Compound & Symmetry & System & Theory & Lattice parameter along the a axis [Å] & c [Å] & Average bond length at the dopant site (12 nearest neighbors) [Å] & Relative change in mean atomic volume [%] \\
\hline
hexagonal Nb6AlSiC4 & P-6m2, #187 & Pb on the Al site (Pb_Al), substitution level 1/4 & DFT-PBE & 3.144 & 18.83 & 3.054 & 1.105 \\